Simulation summary

compound; space group; system; method; remark; total magnetic moment per atom [μB/atom]; experiment
CrMnSe₄; C2/m; -; r²SCAN+rVV10; -; 0.9; -
MnFe₂Co₂; Fmm2; [010]–[001] shear strain: +3.38%; AM05; -; 1.9; -
CoRh4Ni2Cu; P4mm; on the lattice of CoPt4Ni2Cu; r2SCAN; -; 1.0; -
Mn2Co21B6; Fm-3m; at 3 GPa; r2SCAN; -; 1.2; -
Mo₂V₂STe₇; P3m1; under uniaxial strain of +1% in the [0001] direction, other dimensions fixed; rev-vdW-DF2; -; 0.1; -
SrRuTeO₆; P312; -2.25% (0001) biaxial strain; LDA; -; 0.2; -
Ti4CoAu3; P4/mmm; -; v2-sregTM; doubtful; 0.4; -
TiFe₄Zn; F4̄3m; +0.8% (110) biaxial strain; mBEEF; doubtful; 1.1; -
L12 Fe₃Ge; -; (001) in-plane biaxial strain of +3%, no out-of-plane cell relaxation; PBEsol; -; 1.6; unstrained Fe3Ge (cubic, Pm-3m): saturation moment per atom = 1.65 μB
CrAu5; Cmmm; -3.6% uniaxial strain along [010], other dimensions held; r2SCAN; -; 0.7; -
MnAu₅; Pmmn; +2.4% (100) biaxial strain; PBEsol; -; 0.7; -
Mn₄Co₅; I4/mmm; under uniaxial strain of +3.6% in the [100] direction, other dimensions fixed; r2SCAN; -; 2.6; -